First-principles data

Formula & System & Theory & Remark & Electron affinity (EA) [eV] \\
\hline
BSb & two-dimensional (2D) nanosheet, strained -1% along both in-plane axes & PBEsol & - & 4.2 \\
TiSSe & sheet, on the lattice of HfSSe & PBE & - & 5.4 \\
HfZrS4 & sheet, +2% biaxial strain in its plane & LDA & - & 5.4 \\
In2TeSe & two-dimensional (2D) nanosheet & LDA & - & 4.1 \\
Mg2GeBr6 & two-dimensional (2D) nanosheet, cell parameters taken from Mg2SnBr6 & PBEsol & - & 3.6 \\
HfNI & two-dimensional (2D) nanosheet & LDA & - & 4.3 \\
InGaSe2 & two-dimensional (2D) nanosheet & PBE+D3(BJ) & doubtful & 4.3 \\
CaBr2 & sheet, on the lattice of PbBr2 & RPBE & - & 2.4 \\